Calculated properties

AlAs [F-43m], Mn on Al's site at the Al core of the perfect 60° dislocation, Burgers vector 1/2⟨110⟩, line along ⟨110⟩, glide plane (111), core structure: glide set, with a 5/7 ring and a single period, one defect per 16.1 Å of line / DFT (r2SCAN) (remark: not checked against measurements; includes the potential of a charged line, which depends on the cell) / core-site defect level (0/-1) above bulk E_v: 1.03 eV
SiC [P63mc], Fe on Si's site at the Si core of the basal 90° Shockley partial, 4H polytype, Burgers vector 1/3⟨1-100⟩, line along ⟨11-20⟩, glide plane (0001), core structure: glide set, with the double-period reconstruction, one defect per 12.3 Å of line / HSE06 on r2SCAN geometries (remark: not checked against measurements) / Fermi level above the bulk VBM at which the defect in the bulk changes between charge states +2 and +1: 0.07 eV / Fermi level above the bulk VBM at which the defect in the bulk changes between charge states +1 and 0: 0.41 eV / Fermi level above the bulk VBM at which the defect in the bulk changes between charge states 0 and -1: 0.88 eV / Fermi level above the bulk VBM at which the defect in the bulk changes between charge states -1 and -2: 2.86 eV